SnHgSe₂ (P6₃mc)
functional: TASK
electron band mass: 0.25 mₑ

3R beta-CuCNS (R3m), +1% uniaxial strain along [11-20]
functional: DFT (r2SCAN)
softest optical mode frequency at q = 0 (negative if unstable): 118.2 cm⁻¹
average high-frequency dielectric constant: 4.580
long-wavelength refractive index n∞ averaged over polarisation directions: 2.140

VOsPt₂ (P4/mmm)
functional: MS0
DOS within ~0.2 eV of EF: 0.567 states/eV per atom
average vF: 5.403 10⁵ m/s
spin polarization near the Fermi level: 26.77 %
maximum atom-resolved spin moment: 1.001 μB

Al₂NP (P4̄m2)
functional: M06-SX
calculated energy gap: 0.00 eV

Zr3Al3Si2C4 (P-3m1)
functional: hybrid DFT (HSE06)
volume: 13.6 Å^3/atom

Ti₂TaW₅ (C2/m), +3% biaxial strain in the (001) plane
functional: DFT (PBEsol)
volume: 16.3 Å^3/atom

Ga5P4As (Imm2)
functional: DFT (r2SCAN)
remark: without LO-TO splitting
top zone-centre optical mode: 386 cm⁻¹

Ti₃VC₂Sn₂ (P3m1)
functional: PET-OMAD-S (machine-learned potential)
volume: 14.1 Å^3/atom

BeSe (P4/nmm), +1% uniaxial strain along [100]
functional: PET-OMAD-S+D3(BJ) (machine-learned potential)
strain energy per atom: 0.692 meV/atom
uniaxial stress (tension positive): 1.301 GPa

alpha-vanadium pentoxide, +1.5% biaxial strain in the (100) plane
functional: DFT (r2SCAN)
static dielectric constant: 16.1
experimental value: unstrained V2O5 (Pmmn): static permittivity = 14

La₂PtTe (R3̄m)
functional: HISS
bulk elastic modulus: 62 GPa

TiAl₂ (P6₃/mmc), on the lattice of ScAl2
functional: HSEsol+SOC
calculated energy gap: 0.00 eV